Computed values

crystal  space group  system  theory  remark  lowest zone-center optical phonon frequency (negative if imaginary) [cm-1]
Pd2MnPt3Ni2  Cmmm  -  PET-OMat-S (machine-learned potential)  -  58.77
monoclinic ordered InP₀.₂₅As₀.₅Sb₀.₂₅  Pm, monoclinic  -  PET-MAD-S 1.6 (machine-learned potential)  -  45.54
Ga2AlAs2Sb  P3m1  +1.5% uniaxial strain along [11-20], other dimensions held  PET-OMat-S (machine-learned potential)  -  46.72
tetragonal Cs₂AuAlI₆  P4/mmm, tetragonal  -  MACE-MPA-0 (machine-learned potential)  -  -149.1
cubic Laves phase LaAl₂  -  -  r2SCAN  -  107.8
CrFeO3  R32  -  rigid-ion Morse (force field)  -  222.6
MgCdZn2O4  Amm2  +1.5% uniaxial strain along [010], other dimensions held  PBE  -  57.54
trigonal ordered In₀.₅Ga₀.₅P₀.₅Sb₀.₅  P3m1, trigonal  +2% biaxial (0001) strain at constant perpendicular cell length  PET-MAD-S 1.6 (machine-learned potential)  -  49.40
trigonal HgTe  P3₂21, trigonal  +2% biaxial (0001) strain at constant perpendicular cell length  PET-OMat-S+D3(BJ) (machine-learned potential)  -  21.50
SiC2  P-3m1  -0.5% biaxial strain in the (0001) plane  PET-OMAD-S (machine-learned potential)  -  187.6
monoclinic SnGe₅Te₆  Pm, monoclinic  -  PET-MAD-S 1.6 (machine-learned potential)  -  38.40
orthorhombic TaWAs₂  Pmm2, orthorhombic  (100) in-plane biaxial strain of -2.4%  r2SCAN  -  75.37
fluorite-type NiSi₂  -  [111] axis strained uniaxially by -1%  GFN1-xTB (tight binding)  -  175.1
orthorhombic TaCuIrCo  Pmmm, orthorhombic  -  PET-OMat-S (machine-learned potential)  -  115.0
V3Si  Fm-3m  -  PBEsol  -  181.2
BaCaTi2O6  Cmcm  -  rigid-ion Morse (force field)  doubtful  88.03